## Pt/Pt(2 ML)/Ru(0001) (single adatom, pseudomorphic film)
GGA-PBEsol results
remark: the same calculation in r2SCAN+rVV10 missed its lab check on metal adatoms; the added element's arrangement is assumed
adsorption energy from the free atom (negative if bound): -4.812 eV

## monoclinic gallium oxide, Ag in an interstitial position, in the growth that favours it most, with chemical potentials relative to the elements of 0 eV for Ag
r2SCAN with HSE06 band edges results
remark: a lower state may be missing; the defect may not keep this charge in a larger cell; an unsure finite-size correction; not checked against measurements
formation energy with Fermi level at valence band top (charge +4): -0.59 eV

## acidic Si–C hydrolysis (cluster: Si(OH)F2-CH3, model for: low-k SiCOH, etchant: aq. H3O⁺), 3 further explicit waters, etchant at 1 mol/L, associative path
LC-ωPBE-D3(BJ)/SMD//B3LYP-D4 results
remark: this method missed its lab check; probably too high, as the hydronium must stay beside the bond
Gibbs energy barrier at 25 °C (largest rise from the reactants or any minimum reached first): 188.3 kJ/mol
log10 of the Eyring rate per bond in s⁻¹ (25 °C, 1 mol/L of etchant): -20.2

## bare Ir(111) slab, Ge atom (in GeH; bonded to H, and to 3 Ir of the surface) of reacted GeH4 (split into GeH (on Ir) and 3 × H (on Ir)), coverage 0.98 per nm²
PBEsol ΔSCF on r2SCAN+rVV10 geometries results
remark: not checked against measurements; a 3p hole stands in for the 3d one; other products may be lower
core-level Ge 3d5/2 binding-energy shift (relative to Ge bonded to 4 H in gaseous GeH4, after adding the adsorbate-free surface's work function): -1.78 eV

## reaction Mo((CH3)3CN)(NH3)* → Mo((CH3)3CN)* + NH3* on Mo/N-terminated β-Mo2N(001)
harmonic transition-state theory on RPBE//rev-vdW-DF2 results
log10 of the forward rate constant in s⁻¹ (200 °C): 5.9
log10 of the forward rate constant in s⁻¹ (300 °C): 7.2
log10 of the forward rate constant in s⁻¹ (400 °C): 8.1

## interstitial H in amorphous InGaZnO4 (cooled at 3 K/ps)
r²SCAN results
remark: a learned potential made the glass; probably too shallow; leaves out levels buried in the valence band
standard deviation over sites of the filled Kohn-Sham level of H (charge -1): 0.18 eV

## tungsten disilicide (I4/mmm), substitutional F impurity at the Si site
GGA-PBEsol results
remark: not checked against measurements
formation energy relative to that of F's most stable site (extreme W-rich limit, where a native defect costs no energy): 0.00 eV
formation energy relative to that of F's most stable site (extreme Si-rich limit, where a native defect costs no energy): 3.21 eV
formation energy relative to that of F's most stable site (chemical potentials midway between their two extremes): 0.00 eV

## 5-layer stack of H-MoTe2 in AbA BcB AbA BcB AbA stacking, sites lettered from the bottom, anions in capitals
r2SCAN+rVV10 results
remark: not checked against measurements
conduction band minimum relative to the vacuum above (at 0.60 of the way from Γ to K): -3.957 eV
share of the conduction band minimum on layer 1 from the bottom: 9 %
share of the conduction band minimum on layer 2 from the bottom: 22 %
share of the conduction band minimum on layer 3 from the bottom: 38 %
share of the conduction band minimum on layer 4 from the bottom: 22 %
share of the conduction band minimum on layer 5 from the bottom: 9 %

## reactant complex of the gas-phase reaction HfCpCl3 + SiCl(OSiH3)3 → HfCl4 + Si(OSiH3)3(cyclo[CHCHCHCHCH]), singlet; second reactant: a molecular model of a chloride; surface modeled: silica
r2SCAN-D4//ωB97X-D3(BJ) results
remark: not checked against measurements
enthalpy at 298 K relative to the separated reactants: -21.1 kJ/mol

## amorphous HfO2 with 6.7×10¹⁴ OH/cm², (cyclopentadienyl)trimethoxohafnium adsorbed on a full inhibitor layer of bis(dimethylamino)dimethylsilane (bound by SiMe2(NMe2)2 + H* → SiC4H12N* + C2H7N; 1.7 per nm²), less one molecule per cell,, 1.19 nm² cell
transition-state theory on HSE06-D3(BJ)//r2SCAN+rVV10 results
remark: not checked against measurements; one patch of a glass that a learned potential made; with estimated vibrations
Arrhenius activation energy of molecular desorption (250 °C): 1.96 eV
log10 of the rate constant of molecular desorption in s⁻¹ (150 °C): 0.8
log10 of the rate constant of molecular desorption in s⁻¹ (250 °C): 5.2
log10 of the rate constant of molecular desorption in s⁻¹ (350 °C): 8.3

## wurtzite aluminum nitride (P6_3mc), substitutional C impurity at the Al site, charge 0, spin 1/2, about Cs symmetry, nucleus: Al with 4 N at 1.87 to 2.00 Å, 3.08 Å from the atom with the most spin, mean of 2 alike
DD-PBE0 on HSE06 geometries results
net spin on the atom (in its Voronoi cell): 0.014 electrons

## Cu(110) surface carrying 11.2 adsorbed sulfur atoms per nm², with no termination before adsorption, 0.72 nm² cell
r2SCAN+rVV10 results
remark: a rebuilt layer, which a real surface needn't reach; from a provisional projection
mean S-Cu ICOHP (added S bonded to 4 Cu): -2.05 eV
mean S-Cu bond order ICOBI (added S bonded to 4 Cu): 0.30

## bare W(110), reaction Hf(NEtMe)4 → Hf(NEtMe)3* + NEtMe* (Hf(NEtMe)4 = tetrakis(ethylmethylamido)hafnium) at a full inhibitor layer of ethanol (bound by EtOH → C2H5O* + ½ H2; 6.7 per nm²), 1.48 nm² cell
r2SCAN+rVV10 results
remark: not checked against measurements; from a constrained structure, not a true saddle; the inhibitors move aside, over an unknown barrier
transition-state energy (relative to the separated reactants): 4.91 eV
activation barrier (from the adsorbed state): 5.72 eV
shift of the transition-state energy by the inhibitor (inhibited less uninhibited surface, each at its best site): 8.18 eV

## gaseous MoF5, 10 Pa in 100 Pa of N2
PBE0-D3(BJ) results
remark: not checked against measurements; a ground state's spin is unsure
log10 of the equilibrium fraction of formula units that are monomers (100 °C): -1.2
log10 of the equilibrium fraction of formula units that are monomers (200 °C): 0.0
log10 of the equilibrium fraction of formula units that are monomers (300 °C): 0.0
log10 of the equilibrium fraction of formula units that are monomers (400 °C): 0.0

## excess Cu atom in non-crystalline LaAlO3, charge +1, mean over cells
HSE06 on r2SCAN geometries results
remark: not checked against measurements; a learned potential made the glass
barrier to migrate 10 Å from its lowest site: 1.74 eV

## low-cristobalite SiO2(101) (NH2 coverage: 4.9 nm⁻²), band of the symmetric N-H stretch of NH2 bonded to Hf and Si (one mode per cell) at the reacting site after the step N-H* + HfCl4 → N-HfCl3* + HCl, 1.6 nm² cell
GGA-PBEsol results
remark: one of several forms of this termination; the product may have lower forms
mean length of the stretching bonds: 1.036 Å

## Cl⁻ production by DEA to gas-phase WSCl3 with WSCl2 as the neutral fragment
ωB97M-V//ωB97X-D3(BJ) results
remark: not checked against measurements; a ground state's spin is unsure
thermochemical threshold energy at 0 K: 0.19 eV

## vacancy-compensated Ba-doped HfO2 in the antipolar Pbca structure, 3.12% Ba on cation sites, 1.56% V_O on O sites, clamped to the polar phase's (001) plane at +3% biaxial strain, in its own lowest orientation, one quasi-random Hf31BaO63 cell
r2SCAN+rVV10 results
volume per cation site: 34.19 Å³
mean in-plane stress (positive if tensile): 9.7 GPa

## bare In0.5Ga0.5P(110) surface, reaction AsH3(g) → AsH2* + H* (dissociative adsorption; AsH2 goes to the Ga atom and H to the P atom) at two bonded surface atoms (bare Ga and bare P), 1.36 nm² cell
r2SCAN+rVV10 results
remark: not checked against measurements; one random arrangement of the alloy
adsorption energy before reaction (negative if bound): -0.65 eV
reaction energy (from the separated reactants to the product): -0.98 eV

## dissociation of adsorbed Si3H8 into adsorbed SiH3SiH2SiH2 and H on the Co/Si-terminated CoSi(100) surface
harmonic transition-state theory on optB88-vdW//rev-vdW-DF2 results
remark: the same calculation in rev-vdW-DF2 missed its lab check on barriers; an adsorbate has partly split; it probably has a faster way to split; no saddle was found on the path
log10 of the forward rate constant in s⁻¹ (200 °C): 11.5
log10 of the forward rate constant in s⁻¹ (300 °C): 12.0
log10 of the forward rate constant in s⁻¹ (400 °C): 12.3
log10 of the backward rate constant in s⁻¹ (300 °C, per site at unit coverages): 10.6

## baddeleyite (zirconia), substitutional Sb impurity at the Zr site, charge -1, atom: O with 2 Zr at 2.08 to 2.11 Å and 1 Sb at 2.09 Å, 2.1 Å from the defect
r²SCAN results
Bader charge of O (ground state): -1.32 e
change in the Bader charge of O (from the perfect crystal): -0.02 e

## 3C-silicon carbide, Pd in an interstitial position
r²SCAN results
remark: the spin is unsure; a lower state may be missing
unpaired electrons (charge +2): 0.0
unpaired electrons (charge +1): 1
unpaired electrons (charge 0): 0.0
local moment on the Pd atom (charge +1, in its PAW sphere): 0.14 μB

## MoCl5 on the bare p(2×2)-reconstructed Si(100) surface with buckled dimers, coverage 0.85 per nm², reacted: split into MoCl3 (on Si) and 2 × Cl (on Si), 2 Mo-Cl bonds opened
ωB97M-V//r2SCAN+rVV10 results
remark: the same calculation in r2SCAN+rVV10 missed its lab check; other products may be lower
reactive adsorption energy from the gas (negative if exothermic): -6.18 eV

## free pair of neutral chlorine and zinc atoms, lowest electronic state found, positive if the Zn end is positive
scalar-relativistic r2SCAN results
dipole moment (1.8 Å apart): 1.05 D
dipole moment (2 Å apart): 1.92 D

## AuBe intermetallic (P2_13), r2SCAN structure
r2SCAN + Boltzmann transport with a constant mean free path results
remark: not checked against measurements
transverse orbital magnetoresistance Δρ/ρ (averaged over three axes, with field times mean free path at 100 T nm): 1.9 %
transverse orbital magnetoresistance Δρ/ρ (averaged over three axes, with field times mean free path at 1000 T nm): 61 %
longitudinal orbital magnetoresistance Δρ/ρ (averaged over three axes, with field times mean free path at 100 T nm): 0.90 %
longitudinal orbital magnetoresistance Δρ/ρ (averaged over three axes, with field times mean free path at 1000 T nm): 24 %

## the gas-phase ligand exchange MoO2Cl2 + SiH3N(CH3)2 → MoO2(N(CH3)2)Cl + SiH3Cl
transition-state theory with Eckart tunneling on ωB97M-V//ωB97X-D3(BJ) results
remark: not checked against measurements
log10 of the rate constant in cm³ molecule⁻¹ s⁻¹ (100 °C, high-pressure limit): -19.0
log10 of the rate constant in cm³ molecule⁻¹ s⁻¹ (200 °C, high-pressure limit): -18.4
log10 of the rate constant in cm³ molecule⁻¹ s⁻¹ (300 °C, high-pressure limit): -17.9
log10 of the rate constant in cm³ molecule⁻¹ s⁻¹ (400 °C, high-pressure limit): -17.6

## bare Rh(111) slab, surface Rh atom (bonded to 9 Rh, and to O of the adsorbate; 0.1 Å above the adsorbate-free surface's top heavy atom; one of 2 alike) beside intact adsorbed hexafluoroacetylacetone (enol), coverage 1.01 per nm²
r2SCAN+rVV10 results
shortest bond length Rh-Rh: 2.66 Å
longest bond length Rh-Rh: 2.74 Å
bond length Rh-O (to the adsorbate): 2.36 Å

## HfO2 in the centrosymmetric orthorhombic Pbcn structure with aluminum and gadolinium substituting for 3.12% and 3.12% of the cations, respectively, and charge-balancing vacancies at 1.56% of the oxygen positions, stress-free, one quasi-random Hf30AlGdO63 cell
r2SCAN+rVV10 results
effective coordination number of Al: 4.9
mean bond length of Al: 1.871 Å
effective coordination number of Hf: 5.8
mean bond length of Hf: 2.079 Å
effective coordination number of Gd: 6.1
mean bond length of Gd: 2.284 Å

## a free-standing (-111) film of 6 cation layers cut from monoclinic (P21/c) Hf0.5Zr0.5O2, Hf and Zr in alternate planes, bare, doped with 1 Ge for Hf per 44 Å² cell, dopants in the second cation layer
r2SCAN+rVV10 results
remark: not checked against measurements
mean effective coordination number of Ge: 5.5
mean bond length of Ge: 1.920 Å
mean Bader charge of Ge: 2.49 e
mean change in the bond vectors far from the dopants: 0.03 Å

## the reaction cyclo[CH(SiH)CHCHCHCH]* → cyclo[CH(Si)CHCHCHCH]* + H* on Si-terminated TiSi(210) (axes b < c < a)
r2SCAN+rVV10//rev-vdW-DF2 results
remark: not checked against measurements
reaction energy (each species adsorbed separately): 0.24 eV

## Ti on an outer site of S in free-standing monolayer TiS3
dielectric-dependent range-separated hybrid r2SCAN results
remark: such values missed their lab check
transition level above valence band (+2/+1): 0.20 eV
transition level below conduction band (+2/+1): 1.31 eV
transition level relative to the vacuum level (+2/+1): -5.83 eV
transition level above valence band (+1/0): 0.77 eV
transition level below conduction band (+1/0): 0.73 eV
transition level relative to the vacuum level (+1/0): -5.25 eV

## β-Si3N4(0001) with F and NH coverages of 6.0 and 6.0 nm⁻², respectively, ligand transfer F* + SiCl4 → Cl* + SiFCl3, which hands Cl to a top Si atom (originally bonded to 3 N and 1 F), 1.50 nm² cell
r2SCAN+rVV10 results
Cl-Si distance at the transition state (a bond that the reaction forms): 2.41 Å
Si-F distance at the transition state (a bond that the reaction forms): 1.70 Å
Si-Cl distance at the transition state (a bond that the reaction breaks): 2.34 Å
F-Si distance at the transition state (a bond that the reaction breaks): 2.14 Å
lower bound on the transition state's imaginary frequency: 128 cm-1